With Meep, on r2SCAN, we obtain for hexagonal strontium gold silicide Sr2AuSi3 [#191] a wire grid's extinction ratio at 365 nm of 30.9 dB and a wire grid's transmittance at 365 nm of 65 %.
With Meep, on r2SCAN+U, we obtain for tetragonal titanium niobium oxide Ti2Nb7O9 [#123] a wire grid's extinction ratio at 365 nm of 21.5 dB and a wire grid's transmittance at 365 nm of 64 %.